DFT results

1. amorphous SiO$_{2}$ with 4.1 OH/nm², reaction O-H* + SiCl4 → O-SiCl3* + HCl, 1.45 nm² supercell, gas pressure 10 Pa: transition-state theory on HSE06-D3(BJ)//r2SCAN+rVV10 (remark: not checked against measurements; one patch of a glass that a learned potential made; the slab has a lower form) Arrhenius activation energy for desorption of the gaseous product at 250 °C 0.28 eV, log10 k in s⁻¹ for the product desorption step at 250 °C 12.6